Computed values

Calculations on a neutral N interstitial in Mg4Ga2N (space group I41/amd) (28-atom cell, from the pure elements) with DFT (PBEsol) yield a defect formation enthalpy ΔHf of -0.37 eV. Calculations on Vac(Se)^{0} in SbSeCl (space group #11) (vs. pure elements, 24 atoms/cell) with HSE06+D3(BJ) (remark: doubtful: it includes the strain energy of another functional's geometry) yield a defect formation enthalpy ΔHf of 1.11 eV. With DFT (PBEsol), we obtain for O(i)^{0} in ScCu9Al2 (space group #12) (vs. pure elements, 36 atoms/cell) a defect formation enthalpy ΔHf of -2.78 eV. With PET-OMat-S (machine-learned potential), we obtain for P(i)^{0} in InAl5P6 (space group #21) (vs. pure elements, 24 atoms/cell) a defect formation enthalpy ΔHf of 2.97 eV. With r2SCAN meta-GGA, we obtain for Vac(Hf)^{0} (15-fold site) in Hf3Co (space group #63) (24-atom simulation cell, Co-rich chemical potentials) a defect formation enthalpy ΔHf of 2.92 eV. Calculations on H(i)^{0} in Ga5AlAs2Sb4 (space group #25) (vs. pure elements, 24 atoms/cell) with HSE06 hybrid DFT (remark: doubtful: it includes the strain energy of another functional's geometry) yield a defect formation enthalpy ΔHf of 1.72 eV. Calculations on a neutral Si vacancy (next to 3 Ge and 1 Sn) in Sn4Ge9Si3 (space group P1) (32-atom cell, from the pure elements) with SG4 (remark: doubtful: it includes the strain energy of another functional's geometry) yield a defect formation enthalpy ΔHf of 1.17 eV. Calculations on Vac(O)^{0} (site 1 of 2) in ScInO3 (space group #146) (vs. pure elements, 40 atoms/cell) with rMS-RPBEl (remark: doubtful: it includes the strain energy of another functional's geometry) yield a defect formation enthalpy ΔHf of 4.69 eV.